DFT results

SevenNet-0 (machine-learned potential) run on monoclinic CdCu₂GeSTe₃ (Cm, No. 8), P_Te (site 1 of 2), 1 in 12 finished: substitution energy = 0.53 eV
PBEsol+D3(BJ) run on monoclinic Zn₃Hg₂Se₄Te (Cm, No. 8), Cd_Hg (site 2 of 2), 1 in 6 (remark: doubtful: it includes the strain energy of another functional's geometry) finished: substitution energy = -0.69 eV
SOGGA run on rhombohedral Al₂Au₄ScCa (R-3m, No. 166), Si_Al, 1 in 8 (remark: doubtful: it includes the strain energy of another functional's geometry) finished: substitution energy = 0.71 eV
PBEsol run on pinchite (Hg₅O₄Cl₂), N_O, 1 in 16 finished: substitution energy = 3.38 eV
r2SCAN run on orthorhombic Fe₄Ti₃P₄ (Immm, No. 71), Mn_Ti (6-fold site), 1 in 9 (remark: doubtful: the cells may be in different spin or electronic states, so their differences needn't come from the stated change) finished: substitution energy = 1.62 eV
WC run on orthorhombic pentatantalum trisilicide (Ta₅Si₃) (Fmmm, No. 69), In_Ta (11-fold site), 1 in 20 (remark: doubtful: it includes the strain energy of another functional's geometry) finished: substitution energy = 2.91 eV
r²SCAN+SOC run on hexagonal ZnAuTi₄C₂ (P-6m2, No. 187), B_C, 1 in 8 (remark: doubtful: it includes the strain energy of another functional's geometry) finished: substitution energy = 1.50 eV
PBEsol run on monoclinic InZnRbAs₂ (C2/m, No. 12), Cd_Zn, 1 in 6 finished: substitution energy = 0.18 eV
vdW-DF3-opt1 run on triclinic AgCN₄H₄ (P-1, No. 2), Hg_Ag, 1 in 4 (remark: doubtful: it includes the strain energy of another functional's geometry) finished: substitution energy = 0.76 eV
HSE06 run on Sr2GeSe4 (Ama2), I substituting for Se (3-fold site), 1 in 16 finished: substitution energy = 0.88 eV
optPBE-vdW run on Y6Te3Se2 (C2/m), P substituting for Se, 1 in 6 (remark: doubtful: it includes the strain energy of another functional's geometry) finished: substitution energy = -0.04 eV
PBEsol run on monoclinic Au₆La₅Sr (C2/m, No. 12), Ag_Au (next to 6 Au, 6 La and 2 Sr), 1 in 18 finished: substitution energy = 1.01 eV
r2SCAN run on monoclinic Pt₂LaMg₂ (P2/m, No. 10), In_Mg, 1 in 12 finished: substitution energy = 0.03 eV
HSE06 run on trigonal ZnCu₂Y₃Mg₃ (P31m, No. 157), Fe_Cu, 1 in 6 (remark: doubtful: it includes the strain energy of another functional's geometry) finished: substitution energy = 2.39 eV
HSE06 run on tetragonal Cd₃SeTe₂ (P-4m2, No. 115), I_Te (site 2 of 3), 1 in 8 finished: substitution energy = 1.11 eV
r²SCAN-L run on tetragonal Al₄PdPt₃Ca₂ (P-4m2, No. 115), Au_Pt (4-fold site), 1 in 12 (remark: doubtful: it includes the strain energy of another functional's geometry) finished: substitution energy = 1.15 eV
HSE06 run on Cd2SnO4 (Pbam), Se substituting for Cd, 1 in 8 finished: substitution energy = 3.76 eV
PBEsol run on orthorhombic Ge₅Si₂C (Cmm2, No. 35), N_C, 1 in 4 finished: substitution energy = -0.37 eV
AM05 run on Heusler AlRu₂Nb, Ca_Nb, 1 in 8 (remark: doubtful: it includes the strain energy of another functional's geometry) finished: substitution energy = 3.09 eV
PBEsol run on NbIr (Pmma), Mg substituting for Nb (site 2 of 2), 1 in 12 finished: substitution energy = 0.85 eV
r2SCAN run on wurtzstannite copper zinc germanium sulfide, Ca_Cu, 1 in 8 finished: substitution energy = -1.60 eV
r2SCAN run on hexagonal Cu₂Pt₃Ba (P6/mmm, No. 191), La_Ba, 1 in 6 finished: substitution energy = -1.22 eV
PET-OMat-S (machine-learned potential) run on hexagonal Nb₃Te₄ (P6₃/m, No. 176), Se_Te (6-fold site), 1 in 16 finished: substitution energy = -0.46 eV
PBEsol run on Mg3CrPt12 (P4/mmm), Ca substituting for Mg (site 1 of 2), 1 in 6 finished: substitution energy = 0.23 eV